compound & space group & system & functional & remark & isotropic part of the nitrogen-14 hyperfine tensor [MHz] & dipolar hyperfine coupling T of ¹⁴N (A∥ = A$_{iso}$ + 2T) [MHz] & ¹⁴N quadrupole coupling constant e²qQ/h [MHz] & electric field gradient asymmetry parameter & ∫(ρ↑ − ρ↓) dV over the atom's Voronoi cell [electrons] & s-orbital spin population in the atom's PAW sphere [electrons] \\
\hline
β-Si3N4 & P63/m & Si on N's site next to a vacancy of N, charge -1, spin 1/2, on the N site with 3 Si at a mean 1.74 Å and the N site with 3 Si at a mean 1.74 Å, about C1 symmetry, nucleus: N with 3 Si at 1.72 to 1.77 Å, 1.77 Å from the atom with the most spin & HSE06 & this charge is never the stable one & 18.1 & 3.24 & -2.19 & 0.09 & 0.067 & 0.006 \\